First-principles data

Task: estimate the optB88-vdW result for NbMoS4 in P-6m2.
Answer: density of states within about 0.4 eV of the Fermi level 0.366 states/eV per atom